At the r²SCAN level, K₂NaIrO₄ (I4̄) shows a size of the spin moment per iridium atom with spin-orbit interaction included of 0.62 μ_B, a size of the spin moment per oxygen atom with spin-orbit interaction included of 0.20 μ_B and a total spin magnetic moment with spin-orbit coupling of 1.86 μB per formula unit. At the r2SCAN+U level, LiMnPuO₆ (P3̄1c) shows an E_VBM − E_VBM(opposite spin) of 0.17 eV and an energy separation between the spin-up and spin-down conduction band minima of 0.38 eV.